First-principles data

Task: estimate the r2SCAN+rVV10 result for a polar o-phase (Pca21) ZrO2 (111) film with 10 layers of metal ions and vacuum on both sides (c as polar axis, positive polar surface functionalized with OH⁻ and negative one with H⁺, areal density 1 per 46 Å² each) (remark: not checked against measurements; sensitive to the arrangement of H; the k-mesh can miss a band edge).
Answer: electron affinity (from the bulk band edge, polarization's positive face) 2.57 eV and electron affinity (from the bulk band edge, polarization's negative face) 1.95 eV